First-principles data

Y3Pd2Si3 in Cmcm by HSE06 + SOC -> intrinsic Seebeck coefficient at room temperature with DOS scattering -12 μV K⁻¹, intrinsic Seebeck coefficient at 600 K with DOS scattering -16 μV K⁻¹, intrinsic Seebeck coefficient at 900 K with DOS scattering -14 μV K⁻¹